r²SCAN predicts that the (011) surface of Hf3SiC (space group Cmcm) has a specific surface energy of 2.21 J m-2.